Calculated properties

| Compound | Symmetry | Case | Theory | Lowest Γ-point optical phonon frequency (PBEsol, negative if imaginary) [cm⁻¹] | Highest zone-centre vibrational frequency in PBEsol neglecting LO–TO splitting [cm⁻¹] | Lowest phonon frequency at cell-doubling q-points (PBEsol, negative if imaginary) [cm⁻¹] | Highest phonon frequency calculated with PBEsol [cm⁻¹] |
|---|---|---|---|---|---|---|---|
| tetragonal LiO2Tl | I41/amd, tetragonal | element: Li | PBEsol, harmonic | 37 | 443 | -17 | 526 |